First-principles data

## ScAu2FeO4 [C2/m, monoclinic], (001) plane strained biaxially by +1%
vdW-DF-cx results
largest atomic spin magnetic moment: 3.856 μB

## LaV5O12 [R-3m]
r2SCAN results
largest atomic spin magnetic moment: 1.030 μB

## MnPbO3 [R3m], on the lattice of MnSnO3
r2SCAN results
largest atomic spin magnetic moment: 2.790 μB

## CaMnSnO4 [Imma, orthorhombic], under uniaxial strain of +2% in the [100] direction
LDA results
largest atomic spin magnetic moment: 4.367 μB
E_strain: 1.963 meV atom⁻¹
uniaxial stress σ (positive in tension): 2.272 GPa